Calculated properties

## YPdAuSi2 in I-4m2
r²SCAN results
Fermi-level DOS including spin-orbit effects: 0.30 per eV per atom